Computed values

At the r²SCAN with HSE06 band edges level, crystalline V3AlC4 on amorphous ZrO2 with 4.5 O/nm² between them (remark: a learned potential made the glass; doubtful) shows a hole barrier of 4.077 eV.